First-principles data

Zr3N2O3 [Cmc21], -2.25% biaxial strain in the (001) plane | DFT-r2SCAN | lattice parameter along the a axis: 3.878 Å | lattice parameter b: 10.51 Å | lattice parameter c: 11.00 Å | density ρ: 5.184 g/cm³ | average nearest-neighbor distance ⟨dNN⟩: 2.048 Å | minimum distance from N to its nearest neighbors: 2.019 Å
cubic GeTe | DFT-PBEsol | lattice parameter along the a axis: 5.892 Å | density ρ: 6.502 g/cm³ | average nearest-neighbor distance ⟨dNN⟩: 2.946 Å; vs lab value: a = 6.02 Å (cubic), density = 6.19 g/cm³ (β, cubic)
Al2InScN4 [I-4] | DFT-PBE | lattice parameter along the a axis: 4.726 Å | lattice parameter c: 9.149 Å | density ρ: 4.385 g/cm³ | average nearest-neighbor distance ⟨dNN⟩: 1.973 Å | minimum distance from In to its nearest neighbors: 2.185 Å | longest In–X distance (X = first-shell neighbor): 2.185 Å
Ga2PAs [Pmn21], +2% equibiaxial strain in (001) | DFT-r2SCAN | lattice parameter along the a axis: 4.012 Å | lattice parameter b: 8.021 Å | lattice parameter c: 5.453 Å | density ρ: 4.644 g/cm³ | average nearest-neighbor distance ⟨dNN⟩: 2.398 Å | minimum distance from Ga to its nearest neighbors: 2.379 Å